According to r2SCAN+rVV10, SrBi2O4 in Pbam (no spin) has an energy of formation of -1.8 eV per atom. According to r2SCAN+U, low-temperature 4H-SrMnO<sub>3</sub> has an energy of formation of -2.6 eV per atom. According to r²SCAN, Zr5Sn3C in P63/mcm has an energy of formation of -0.8 eV per atom. At the r²SCAN level, AgPH<sub>2</sub>S in P2<sub>1</sub>/c, no. 14 shows an energy of formation of -0.1 eV per atom. According to r²SCAN, Ca<sub>4</sub>Al<sub>2</sub>Sb<sub>2</sub>Se<sub>3</sub> in C2/m, no. 12 has an energy of formation of -1.4 eV per atom. According to r²SCAN, Na2Ge2O5 in Ima2 has an energy of formation of -1.8 eV per atom. At the r2SCAN+rVV10 level, Cs<sub>3</sub>BiSe<sub>4</sub> in P2<sub>1</sub>2<sub>1</sub>2<sub>1</sub>, no. 19 shows an energy of formation of -1.0 eV per atom. At the r²SCAN level, Ba<sub>7</sub>Ta<sub>8</sub>O<sub>24</sub> in P-3m1, no. 164 shows an energy of formation of -3.1 eV per atom. At the r2SCAN+rVV10 level, SrSc<sub>4</sub>Ru<sub>2</sub>Sn in Cmcm, no. 63 shows an energy of formation of -0.6 eV per atom. According to r²SCAN, HfW7N12 in P-31m has an energy of formation of -0.7 eV per atom. At the r²SCAN level, PbAl<sub>2</sub>S<sub>3</sub> in P-3m1, no. 164 shows an energy of formation of -1.0 eV per atom. According to HSE06+D3, RbAgTe in P4/nmm has an energy of formation of -0.7 eV per atom. At the r2SCAN+rVV10 level, CdTe<sub>2</sub> in Pa-3, no. 205 shows an energy of formation of -0.3 eV per atom. According to r²SCAN, CsScZr<sub>2</sub>SbTe in P4mm, no. 99 has an energy of formation of -0.8 eV per atom. At the r2SCAN+U level, CoTi<sub>2</sub>O<sub>2</sub>(PO<sub>4</sub>)<sub>2</sub> in P2<sub>1</sub>/c, no. 14 shows an energy of formation of -2.7 eV per atom. At the r²SCAN level, TlNbO3 in Amm2 shows an energy of formation of -2.3 eV per atom.